First-principles data

r2SCAN predicts that orthorhombic AgAuBa₂ [Pmc2₁] has a resistivity–mean free path product along the worst axis of 33.9 ×10⁻¹⁶ Ω m².
r2SCAN predicts that orthorhombic CoFe₂Sc₆ [Immm] has a resistivity–mean free path product along the worst axis of 44.6 ×10⁻¹⁶ Ω m² and a charge-current spin polarization Pj of 17 %.
r2SCAN gives CaAu12 [I4/mmm] a resistivity–mean free path product along the worst axis of 18.4 ×10⁻¹⁶ Ω m².
r2SCAN predicts that ThCr2Si2-type BaRh2As2 [I4/mmm] has a resistivity–mean free path product along the worst axis of 17.2 ×10⁻¹⁶ Ω m².
r2SCAN predicts that NiTa3S6 [P6322] has a resistivity–mean free path product along the worst axis of 379 ×10⁻¹⁶ Ω m².
r2SCAN+rVV10 predicts that tetragonal Bi₂CdGe [I-42d] has a resistivity–mean free path product along the worst axis of 240 ×10⁻¹⁶ Ω m².
r2SCAN gives Ca2MgSn9 [P4/mmm] a resistivity–mean free path product along the worst axis of 19.1 ×10⁻¹⁶ Ω m².
r2SCAN gives Mg3Al8 [C2/m] a resistivity–mean free path product along the worst axis of 8.23 ×10⁻¹⁶ Ω m².